Task: estimate the LAK on r2SCAN geometries result for an O atom (bonded to 3 In and 1 Ga; 3.45 Å from the defect) at an O vacancy holding one H (charge -1; as H on metal; the missing O was bonded to 1 In, 1 Ga and 1 Zn; nearest metals In at 1.9 Å, Ga at 2.1 Å, Zn at 2.1 Å, Ga at 2.8 Å and Ga at 3.2 Å) in amorphous InGaZnO4 (remark: such values missed their lab check; a learned potential made the glass; it may ionize in a larger cell; metals trap two of the electrons, and in HSE06 such forms are almost never as stable as charge +1).
Answer: quadrupole coupling C_Q of ¹⁷O 1.85 MHz

Task: estimate the scalar-relativistic r2SCAN result for a two-atom system of uncharged Ti and Hf in free space (lowest-energy electronic solution found, classical scattering integral over the repulsive part of the pair potential, energy as ECM) (remark: not checked against measurements).
Answer: momentum-transfer cross section (at 100 eV) 4.00 Å², momentum-transfer cross section (at 300 eV) 2.56 Å², momentum-transfer cross section (at 1000 eV) 1.45 Å² and momentum-transfer cross section (at 3000 eV) 0.777 Å²

Task: estimate the r2SCAN+rVV10 result for polar orthorhombic (Pca21) HfO2 ((011) film at +2% biaxial strain, single domain, axis 1 the long one and 3 along the polarization as counted from fluorite) (remark: not checked against measurements).
Answer: piezoelectric constant d33,f of a clamped film (along its normal) -2.53 pm/V

Q: What does HSE give for interstitial H near the interface of SiO2 on Si(110) (7.5 Å into the Si from interface 2, bonded to 2 Si at charge +1, bonded to 1 Si at charge -1) (remark: one site in one model; this method missed its lab check)?
A: The effective correlation energy U (charge 0) is -0.36 eV.

Q: What does B2GP-PLYP-D3(BJ)//ωB97X-D3(BJ) give for gaseous Mo(PF3)⁻ (quartet, anion of: (trifluorophosphine)molybdenum) (remark: a ground state's spin is unsure)?
A: The electronic energy of the sextet relative to the quartet is 0.04 eV.

Task: estimate the transition-state theory on r2SCAN+rVV10 result for the reaction [C5H7O2]* + Hf(OtBu)4 → OtBu* + [C5H7O2]Hf(OtBu)3 (Hf(OtBu)4 = tetrakis(tert-butoxo)hafnium) at a full inhibitor layer of acetylacetone (enol) (bound by Hacac + NH2* → C5H7O2* + NH3; 3.4 per nm²), less one molecule per cell, on amorphous Si3N4 with 4.3 NH2 and 4.3 NH per nm² (1.16 nm² cell, gas at 10 Pa) (remark: not checked against measurements; crowded by its periodic images; from a constrained structure, not a true saddle; its edge-sharing tetrahedra may be unusually reactive; one patch of a glass that a learned potential made; the slab has a lower form; with estimated vibrations).
Answer: log10 of the prefactor of the reaction from the adsorbed state in s⁻¹ (250 °C) 13.1 and log10 of the rate constant of the reaction from the adsorbed state in s⁻¹ (250 °C) -35.3

Q: What does RPBE//rev-vdW-DF2 give for RhHF5(ads) → RhF5(ads) + H(ads) on the Rh(111) surface?
A: The activation barrier from the adsorbed reactant is 0.07 eV.

Q: What does B2GP-PLYP-D3(BJ)//ωB97X-D3(BJ) give for dissociative electron ionisation of an isolated Ru(CO)4(PF3) molecule into Ru(CO)4⁺, neutral PF3 and 2 outgoing electrons (remark: not checked against measurements)?
A: The thermochemical threshold energy at 0 K is 9.37 eV.